* Li5Sr2Mg2O2F9 in P21/m: DFT (r2SCAN) net magnetization 0.00 μB per atom
* InPb2Bi in #187: r²SCAN+rVV10 net magnetization 0.00 μB per atom
* Y5NbMo2O16 in P2/c: DFT (r2SCAN) net magnetization 0.00 μB per atom
* U8TiMo2Ru in #47: DFT-LDA net magnetization 0.00 μB per atom
* TlCuPSe3 in P21/c: DFT (r2SCAN) net magnetization 0.00 μB per atom
* Ta2Mn3Ge in P63/mmc: DFT (r2SCAN) net magnetization 0.00 μB per atom
* NiHf6N4 in #63: DFT (r2SCAN) net magnetization 0.00 μB per atom
* K2Cu3(SeO3)4 in #2: r²SCAN+U (remark: the magnetic order is undecided) net magnetization 0.05 μB per atom
* TlCuO in #11: r²SCAN+U net magnetization 0.00 μB per atom
* Zn13Sb10 in #5: DFT (r2SCAN) net magnetization 0.00 μB per atom
* Mo3O6F2 in P2/m: DFT (r2SCAN) net magnetization 0.07 μB per atom
* Y2O2Se (yttrium oxyselenide) in #194: r²SCAN+rVV10 net magnetization 0.00 μB per atom